Crystal, Space group, Theory, Result
Au1 C2 U1, No. 129, MACE-MPA-0 (machine-learned potential), volume 14.4 Å³ per atom
Ta2MnCuPt12, I4/mmm, SCAN+rVV10, density of states within about 0.4 eV of the Fermi level 0.563 states/eV per atom; spin polarisation near the Fermi level 6.53 %; largest spin moment on one atom 4.168 μB